Simulation summary

Q: What does r2SCAN+rVV10 give for Ir(001)/CaTiO<sub>3</sub>(100)?
A: The metal–substrate distance is 1.96 angstrom.

Q: What does r2SCAN+rVV10 give for Cmcm YGe(010) on Pm-3m Ca3BiN(110)?
A: The shortest interatomic distance across the interface is 2.28 angstrom and the interface dipole (ID) is 1.34 eV.

Task: estimate the r2SCAN+rVV10 result for Pmc21 ScAlN2(110) [wurtzite (10-10)] on F-43m ZnSe(110).
Answer: interfacial work of separation 0.995 J m-2, shortest interatomic distance across the interface 1.95 angstrom and interface dipole (ID) -1.34 eV

Q: What does r2SCAN+rVV10 give for the Ir(111) (Fm-3m)/CuSbS<sub>2</sub>(001) (Pnma) interface?
A: The shortest interatomic distance across the interface is 2.31 angstrom and the interface dipole (ID) is 1.58 eV.